DFT results

We ran DFT (LDA) on cubic Hg3BeTe4 in P-43m (remark: doubtful: it includes the strain energy of another functional's geometry) and found that its energy of mixing ΔE_mix (reference states: HgTe and BeTe, both in space group F-43m) is 29.92 meV per atom.